DFT results

Compound; System; Theory; Remark; Core-level In 3d binding-energy shift (relative to its element's mean in the defect-free film) [eV]
a-InGaZnO₄ (low density, 5.53 g/cc); "In atom (neighbours O at 2.07, 2.14, 2.17 and 2.30 Å; H at 1.82 Å; nearest metal Ga at 2.96 Å; 1.82 Å from the defect) at an O vacancy holding one H (charge +1; as H on metal; the missing O was bonded to 2 In and 1 Ga; nearest metals In at 2.1 Å, In at 2.2 Å, Ga at 2.9 Å, Zn at 3.8 Å and Zn at 4.1 Å)"; r2SCAN ΔSCF; "not checked against measurements; a learned potential made the glass; without the cell's charged background, about 0.2 eV higher per unit of positive charge"; 0.57